Computed values

According to r2SCAN+rVV10, BuOH adsorbed on amorphous SiO2 with 2.1 OSiMe3 and 2.1 OH per nm² (coverage 0.69 × 10¹⁴ cm⁻², molecular state) (remark: distant slab atoms move, so it may depend on the cell's size; one small patch, and a learned potential made the glass; the surface is metastable, as it has a lower form) has a total Bader charge summed over the adsorbate atoms, net of nuclear charge of 0.02 e and an adsorption-induced vacuum level shift of -0.27 eV.

According to rev-vdW-DF2, SiF3(ads) on Mo3Si(110) with Si termination has a q_Bader(ads) of -0.36 e, a work function change upon adsorption at one adsorbate per 1.35 nm² of 0.83 eV and a top harmonic vibrational frequency of the adsorbed species of 833 cm-1.